Computed values

* Sb1 Te1 Th1 (P4/nmm, #129): r2SCAN meta-GGA DOS near EF (about ±0.4 eV) 0.427 states/eV per atom
* Cs1 O12 Os4 Rb1 (I-4m2, #119), neutral Os vacancy (V(Os)), 36-atom simulation cell: r2SCAN meta-GGA DOS near EF (about ±0.4 eV) 0.397 states/eV per atom
* P3 Sn1 (R-3m, #166), neutral Sn-on-P antisite defect (Sn(P)), 32-atom simulation cell: DFT-LDA DOS near EF (about ±0.4 eV) 0.220 states/eV per atom
* α-CTa2 (P-3m1, #164): r2SCAN meta-GGA DOS near EF (about ±0.4 eV) 0.238 states/eV per atom
* S2 Se1 Te1 Zr2 (P3m1, #156), neutral Se-on-Te antisite defect (Se(Te)), 24-atom simulation cell: DFT-LDA DOS near EF (about ±0.4 eV) 0.471 states/eV per atom
* Nb1 O6 Pb2 Ti1 (P4/mmm, #123), F replacing O (F(O)) (next to 1 Nb and 1 Ti), sublattice concentration 1/18: DFT (PBEsol) DOS near EF (about ±0.4 eV) 0.322 states/eV per atom
* S4 Ta1 W1 (P-6m2, #187), I replacing S (I(S)) (next to 3 Ta), sublattice concentration 1/16: optB88-vdW DOS near EF (about ±0.4 eV) 0.255 states/eV per atom
* As2 Si1 Zn1 (R3m, #160), Ga replacing Zn (Ga(Zn)), sublattice concentration 1/7: r2SCAN meta-GGA DOS near EF (about ±0.4 eV) 0.145 states/eV per atom
* C5 Hf3 Nb1 Ti1 (Cm, #8), neutral Hf vacancy (V(Hf)) (site 3 of 3), 30-atom simulation cell: DFT (PBEsol) DOS near EF (about ±0.4 eV) 0.342 states/eV per atom
* Cd1 Mg3 (P6_3/mmc, #194): DFT (PBE) (remark: doubtful) DOS near EF (about ±0.4 eV) 0.332 states/eV per atom
* B2 MnZn, Ga replacing Zn (Ga(Zn)), sublattice concentration 1/16: DFT (PBE) DOS near EF (about ±0.4 eV) 0.648 states/eV per atom, total magnetization of the cell 0.000 μB, maximum local spin moment 3.321 μB
* Al3 As8 B5 (Cm, #8), Si replacing B (Si(B)) (site 1 of 5), with 20% silicon: DFT-LDA DOS near EF (about ±0.4 eV) 0.154 states/eV per atom
* C4 Nb1 Ta3 (P-6m2, #187), O replacing C (O(C)) (next to 5 Ta), sublattice concentration 1/16: r2SCAN meta-GGA DOS near EF (about ±0.4 eV) 0.419 states/eV per atom
* NbW2MoS8 (P-6m2), neutral W interstitial, 36-atom cell: r2SCAN+rVV10 (remark: doubtful: the cells may differ in a second way, such as a distortion that only some of them made, so their differences needn't come from the stated change) DOS near EF (about ±0.4 eV) 0.351 states/eV per atom
* Ag2 H2 Pt1 (C2/m, #12): DFT-LDA DOS near EF (about ±0.4 eV) 0.162 states/eV per atom
* TaSn3Se8 (C2/m): r2SCAN+rVV10 (remark: doubtful) DOS near EF (about ±0.4 eV) 0.241 states/eV per atom
* Nb1 Se3 Te1 W1 (P3m1, #156), P replacing Se (P(Se)) (site 2 of 3), sublattice concentration 1/12: PBE+D3(BJ) (remark: doubtful: the average over energy may be far from the value at the Fermi level itself, and can even change the other way) DOS near EF (about ±0.4 eV) 0.470 states/eV per atom
* Ge5 Si2 Sn1 (P3m1, #156), neutral Ge-on-Si antisite defect (Ge(Si)) (site 1 of 2), 32-atom simulation cell: GFN1-xTB (tight binding) DOS near EF (about ±0.4 eV) 0.125 states/eV per atom
* C1 Ge1 Si2 (P-4m2, #115): revPBE DOS near EF (about ±0.4 eV) 0.191 states/eV per atom
* hexagonal WN (P-6m2, #187), Mo replacing W (Mo(W)), sublattice concentration 1/18: DFT-LDA DOS near EF (about ±0.4 eV) 0.507 states/eV per atom
* C3 Mo1 Nb1 W1 (P3m1, #156): rev-vdW-DF2 DOS near EF (about ±0.4 eV) 0.376 states/eV per atom
* Co1 Ni2 Si2 Ti1 (Pmc2_1, #26), neutral Co vacancy (V(Co)), 24-atom simulation cell: DFT (PBE) DOS near EF (about ±0.4 eV) 0.740 states/eV per atom
* Fe3Pt4Ni5 (Pmmm): r2SCAN+rVV10 DOS near EF (about ±0.4 eV) 0.646 states/eV per atom, spin polarization near the Fermi level -57.84 %, maximum local spin moment 3.367 μB
* Hf2 S2 Se1 Te1 (P3m1, #156), Zr replacing Hf (Zr(Hf)) (6-fold site), sublattice concentration 1/8: r2SCAN meta-GGA DOS near EF (about ±0.4 eV) 0.170 states/eV per atom